We ran vdW-DF2 on an aluminum-on-germanium substitution (AlGe) (next to 5 Ge, 2 Mo and 3 Ti) in TiMo$_2$Ge$_6$ (space group C222) (1 in 24) and found that its density of states within about 0.4 eV of the Fermi energy is 0.417 states/eV per atom. We ran r2SCAN+rVV10 on Fe substituting for Rh in V6RhCu (space group Pm-3) (1 in 4) and found that its density of states within about 0.4 eV of the Fermi energy is 0.957 states/eV per atom. We ran HSE06 hybrid DFT on a neutral Ge vacancy (site 1 of 3) in Ge5Se6 (space group C2/m) (33-atom cell) and found that its density of states within about 0.4 eV of the Fermi energy is 0.343 states/eV per atom. We ran HSE06 hybrid DFT on a gallium-on-tin substitution (GaSn) (11-fold site) in LaRhSn$_5$ (space group P4/mmm) (1 in 20) (remark: doubtful: the cells may differ in a second way, such as a distortion that only some of them made, so their differences needn't come from the stated change) and found that its density of states within about 0.4 eV of the Fermi energy is 0.293 states/eV per atom.